Calculated properties

- ZrTi₂Ga₂ (P4/mbm, No. 127): r²SCAN bulk modulus 113 GPa
- LuIr₃B₂ (P6/mmm, No. 191): r²SCAN bulk modulus 271 GPa